DFT results

PBEsol predicts that monoclinic NaOH (space group P21/m, No. 11) ((001) biaxial strain, ε = +2%) has a CBM effective mass of 0.46 m_e.